First-principles data

crystal; case; method; remark; result
CH₃OH* → CH₃O* + H* on EtCp-precovered Ru(0001) (1.9 EtCp/nm²); in-plane cell area 1.59 nm²; harmonic transition-state theory on optB88-vdW//rev-vdW-DF2; "the same calculation in rev-vdW-DF2 missed its lab check on clean surfaces' barriers; any barrier to entering the layer is left out"; log10 of the reaction probability per collision from the gas (300 °C, if the layer doesn't block it) -2.3
surface reaction CH₃OH(ads) → CH₃O(ads) + H(ads) on Cp-covered Mo(110) (2.3 Cp nm⁻²); in-plane cell area 1.75 nm²; harmonic transition-state theory on r2SCAN+rVV10//rev-vdW-DF2; "the same calculation in rev-vdW-DF2 missed its lab check on clean surfaces' barriers; the barrier may be too high, as the path starts above the reactants' lowest state; any barrier to entering the layer is left out"; log10 of the reaction probability per collision from the gas (300 °C, if the layer doesn't block it) 0.0
reaction Al(acac)I2* → Al(acac)I* + I* on Al-terminated θ-CuAl2(001); acac: acetylacetonate; harmonic transition-state theory on optB88-vdW//rev-vdW-DF2; the same calculation in rev-vdW-DF2 missed its lab check on barriers; log10 of the reaction probability per collision from the gas (300 °C) 0.0
reaction Ir(MeCp)(cod)* → Ir(cyclo[CCH2CH2CHCHCH2CH2CH])(MeCp)* + H* on Ir(111) precovered with 1.2 (MeCp) per nm²; 1.61 nm² cell, cod: 1,5-cyclooctadiene; harmonic transition-state theory on RPBE//rev-vdW-DF2; "the barrier may be too high, as the path starts above the reactants' lowest state; any barrier to entering the layer is left out; may be too fast, as any rise to the separated fragments isn't counted"; log10 of the reaction probability per collision from the gas (300 °C, if the layer doesn't block it) -30.4
dissociation of adsorbed HCl into adsorbed Cl and H on Rh(111) with 7.9 preadsorbed CO per nm²; in-plane cell area 1.01 nm²; harmonic transition-state theory on rev-vdW-DF2; "this method missed its lab check on clean surfaces' barriers; any barrier to entering the layer is left out"; log10 of the reaction probability per collision from the gas (300 °C, if the layer doesn't block it) -1.3